Crystal, Space group, Case, Theory, Remark, Result
monoclinic CdInI3, C2/m, -, r2SCAN+rVV10, -, first-neighbor distance r(Cd–I) 2.75 angstrom; first-neighbor distance r(In–I) 3.31 angstrom
IrF3, R-3c, interstitial F, HSE06, -, trap level E_t − E_v (0/-) 1.50 eV; trap depth E_c − E_t (0/-) 1.73 eV
cubic yttrium oxide, -, nitrogen-for-oxygen substitution paired with a hafnium-for-yttrium substitution, r2SCAN, -, trap level E_t − E_v (3+/+) 0.56 eV; trap level E_t − E_v (+/0) 1.34 eV; trap level E_t − E_v (0/-) 4.65 eV
A15 V3Ir(100) slab, Pm-3n, terminated by half a layer of V over V2Ir, r2SCAN, -, E_surf 3.3 J/m²
tetragonal Fe2MnAl(101) slab, I4mm, terminated by half a layer of Fe over Mn, r2SCAN, -, work function φ 3.9 eV
wurtzite gallium nitride, -, interstitial chromium atom, HSE06, further charges may be stable, trap level E_t − E_v (3+/2+) 1.40 eV; trap depth E_c − E_t (3+/2+) 1.80 eV; trap level E_t − E_v (2+/+) 2.46 eV; trap depth E_c − E_t (2+/+) 0.74 eV
hexagonal BaAu2(10-10) slab, P6/mmm, terminated by Au over Ba, r2SCAN, -, E_surf 0.7 J/m²
triclinic Cs2Ni(NO3)4, P-1, -, r2SCAN+U, -, net magnetization 0.1 Bohr magnetons per atom
tetragonal Rb5LiO2Te, P4/mmm, "barium-for-rubidium substitution, Wyckoff position 4i (0, 0.5, 0.26)", DD-RSH-CAM, -, trap level E_t − E_v (+/0) 3.50 eV; trap depth E_c − E_t (+/0) 0.10 eV
Hg0.733V0.267Se, F-43m, random alloy, r2SCAN+rVV10, -, heat of mixing 8.7 meV atom⁻¹; regular-solution interaction parameter 0.089 eV per shared site; net spin magnetic moment per atom 0.38 Bohr magnetons per atom; volumetric mass density 7.18 g/cm^3; V/V_Vegard − 1 0.7 %
SrCa3Hf4O12, Pm, "O vacancy, site 1b at 0.09 0.5 0.49", DD-RSH-CAM, further charges may be stable, trap level E_t − E_v (2+/+) 4.60 eV; trap depth E_c − E_t (2+/+) 2.92 eV; trap level E_t − E_v (+/0) 5.44 eV; trap depth E_c − E_t (+/0) 2.07 eV
diamond-cubic silicon, -, "diffusion of the C_Si-V_Si complex, singly negative, unpaired electrons: 1", RPA+ on HSE06's orbitals, The program warned of gap_may_close and lost_moment; this method missed its lab check, barrier to long-range migration in 3D 2.69 eV